r²SCAN gives CaEu3N2H2 in Cm a largest local moment of 6.60 μB, a magnetic polarization J of 1.80 T, a magnitude of the spin polarisation P at the Fermi energy of 100 % and a magnetic energy difference ΔE = E_other − E_FM (lowest-energy other order) of 23 meV per magnetic atom.
r²SCAN gives Cs5AuSn4 in No. 8 a V/N of 54.0 Å3/atom.
HSE predicts that Tl2Y2SnTe5 in R3m has a theoretical smallest direct band-gap energy E_g,dir of 1.45 eV.
GGA-PBEsol predicts that LiAsSe2 in No. 8 has a density of 4.84 g cm⁻³.